Mo(110)/monoclinic HfO2(010)/Mo(110) with an excess of 5.6 O atoms nm⁻², added Ti atom (bonded to 7 O at 1.92 to 2.32 Å; 3.2 Å into the monoclinic HfO2(010) from the electrode's outer plane) at Ti on Hf's site (3.2 Å into the monoclinic HfO2(010) from the electrode's outer plane) in a stack / PBEsol ΔSCF on r2SCAN geometries (remark: atoms' shifts narrowly missed their lab check; one small model of the interface; a final state screened by an electron from the metal, up to 1 eV under the poorly screened one; the oxide's binding energies are probably too high) / Ti 2p3/2 CEBE (zero at EF, scale calibrated to one measured line) 456.93 eV
clean C54 TiSi2(001) surface, surface Ti atom (bonded to 7 Si, and to O and C of the adsorbate; level with the adsorbate-free surface's top heavy atom; one of 2 alike) beside intact adsorbed dicobalt hexacarbonyl tert-butylacetylene, adsorbed at an areal density of 0.64/nm² / RPBE ΔSCF on r2SCAN+rVV10 geometries (remark: its lab check passed, but had no case like this; the thin slab distorts; the surface is metastable, as it has a lower form; partly dissociated, with a bond stretched by over 18%; its calibration, in a metal, may not carry over) / binding energy of the Ti 2p3/2 photoemission line (zero at the Fermi level, calibrated using one measured line) 454.01 eV
hydroxylated anatase TiO2(001) surface (4.7 terminal OH/nm²), surface Ti atom (bonded to 5 O and H; 1.7 Å below the adsorbate-free surface's top heavy atom) beside intact adsorbed SiH2Cl2, adsorbed at an areal density of 0.78/nm² / r2SCAN ΔSCF on r2SCAN+rVV10 geometries (remark: its lab check passed, but had no case like this; the real surface's full reconstruction is left out; partly dissociated, with a bond stretched by over 18%; its calibration, in a metal, may not carry over; less sure for a transition metal in a compound) / Ti 2p3/2 binding energy (referenced to the vacuum level of the adsorbate-free surface, calibrated to one measured line) 463.56 eV
amorphous ZrO2 between TiN(001) electrodes with 5.2 more O per nm², Ti atom (bonded to 5 N at 2.00 to 2.16 Å and 1 F at 2.10 Å; bonded to the added F; in the electrode's outer plane) at F on O's site (1.9 Å into the amorphous ZrO2 from the electrode's outer plane) in a stack / LAK ΔSCF on r2SCAN geometries (remark: atoms' shifts narrowly missed their lab check; one small model of the interface) / Ti 2p3/2 CEBE (zero at EF, scale calibrated to one measured line) 455.48 eV / EB(Ti 2p) − mean EB(Ti 2p, defect-free electrode interior) 0.52 eV
TiN(111) slab capped by a complete layer of NH in place of the next N plane, surface Ti atom (bonded to 3 N, and to O of the adsorbate; 0.7 Å above the adsorbate-free surface's top heavy atom) beside reacted H2O2 (split into O (on Ti) and H2O (with no bond to the surface)), adsorbed at an areal density of 1.08/nm² / r2SCAN ΔSCF on r2SCAN+rVV10 geometries (remark: its lab check passed, but had no case like this; an idealized termination; its calibration, in a metal, may not carry over; other products may be lower) / binding energy of the Ti 2p3/2 photoemission line (zero at the Fermi level, calibrated using one measured line) 455.38 eV
amorphous Al2O3 capacitor with Mo(110) electrodes and 6.2 excess O atoms per nm², added Ti atom (bonded to 4 O at 1.87 to 2.00 Å and 2 Mo at 3.02 to 3.37 Å; 2.3 Å into the amorphous Al2O3 from the electrode's outer plane) at Ti on Al's site (2.3 Å into the amorphous Al2O3 from the electrode's outer plane) in a stack / LAK ΔSCF on r2SCAN geometries (remark: atoms' shifts narrowly missed their lab check; one small model of the interface; the stack has a lower, rebuilt form; includes a wider rearrangement of the stack; atoms move off their sites; a final state screened by an electron from the metal, up to 1 eV under the poorly screened one; the oxide's binding energies are probably too high) / Ti 2p3/2 CEBE (zero at EF, scale calibrated to one measured line) 455.69 eV
pristine tantalum (110) substrate, Ti atom (in C6H18N3Ti; bonded to 3 N, and to Ta of the surface) of the adsorbed product of the step Ti(NMe2)4 → Ti(NMe2)3* + NMe2*, adsorbed at an areal density of 0.81/nm² / PBEsol ΔSCF on r2SCAN+rVV10 geometries (remark: its lab check passed, but had no case like this; its calibration, in a metal, may not carry over; the product may have lower forms; less sure for a transition metal in a compound) / binding energy of the Ti 2p3/2 photoemission line (zero at the Fermi level, calibrated using one measured line) 454.32 eV